Simulation summary

| Crystal | Space group | System | Method | Calculated E$_{gap}$ [eV] |
|---|---|---|---|---|
| gold lithium germanide (Au$_4$Li$_4$Ge) | I4/mmm, no. 139 | - | DFT-HSE06 | 0.00 |
| Cu$_2$HgSiSeS$_2$Te | Cm, no. 8 | +1% [001] uniaxial strain | r²SCAN+D3(BJ)+SOC | 0.53 |
| CBrN | Pmmn, no. 59 | (010) in-plane biaxial strain of +1.6% | DFT-r2SCAN | 5.53 |
| Ta-Fe-Au compound Ta$_3$Fe$_2$Au | P4/mmm, no. 123 | constrained to the Zr$_3$Fe$_2$Au lattice | DFT-r2SCAN | 0.00 |
| nickel palladium tin antimonide (Ni$_6$Pd$_2$Sn$_3$Sb) | Pmm2, no. 25 | uniaxial ε_[001] = +1%, ε$_⊥$ = 0 | DFT-HSE06 | 0.00 |
| Pd-Ag compound Pd$_5$Ag | C2/m, no. 12 | (001) in-plane biaxial strain of -1% | HISS | 0.00 |
| Pb4SnSTe4 | I4/mmm | -2.4% uniaxial strain along [001], other dimensions held | DFT-HSE06 | 0.59 |
| sodium hydroselenide | P4mm, no. 99 | - | HSE06+D3(BJ) | 2.84 |